DFT results

hydroxylated monoclinic HfO2 (-111) facet with 2.3 terminal OH and 2.3 μ-OH groups per nm², surface Hf atom (bonded to 6 O, and to O of the adsorbate; 1.6 Å below the adsorbate-free surface's top heavy atom) beside the adsorbed product of the step O-H* + O-Hf(OH)3* → (O)2Hf(OH)2* + H2O (earlier: HfCl4 binds at O-H and loses Cl as HCl, then H2O replaces the grafted group's Cl with OH, releasing HCl (three times)), adsorbed at an areal density of 0.76/nm² / r²SCAN+rVV10 (remark: the product may have lower forms) / smallest bond length d(Hf–O): 2.04 angstrom / longest Hf–O bond length: 2.32 angstrom / interatomic distance of the Hf-O bond (substrate to adsorbate): 2.30 angstrom
0.5 ML O(3-fold hollow)/Mo(110)-(2×1), Hf atom (bonded to 4 O, and to 2 O of the surface) of intact adsorbed Hf(OMe)4, adsorbed at an areal density of 0.89/nm² / r²SCAN+rVV10 / smallest bond length d(Hf–O): 1.91 angstrom / longest Hf–O bond length: 2.21 angstrom / shortest adsorbate–surface Hf–O distance: 2.20 angstrom / longest Hf–O bond length to the surface: 2.23 angstrom / vertical distance above the highest heavy atom of the adsorbate-free surface: 1.8 angstrom
α-cristobalite SiO2(101) slab with single (Q3) silanols at a coverage of 4.9 nm⁻², Hf atom (in C7H11HfO2; bonded to 2 O and 5 C, and to O of the surface) of the adsorbed product of the step O-Hf(MeCp)2(OMe)* + H2O → O-Hf(MeCp)(OH)(OMe)* + MeCpH (earlier: Hf(MeCp)2Me(OMe) binds at O-H and loses Me as CH4), adsorbed at an areal density of 0.61/nm² / r²SCAN+rVV10 (remark: the product may have lower forms) / smallest bond length d(Hf–O): 1.94 angstrom / longest Hf–O bond length: 1.95 angstrom / smallest bond length d(Hf–C): 2.48 angstrom / longest Hf–C bond length: 2.54 angstrom / adsorbate–surface Hf–O bond length: 1.94 angstrom / vertical distance above the highest heavy atom of the adsorbate-free surface: 1.7 angstrom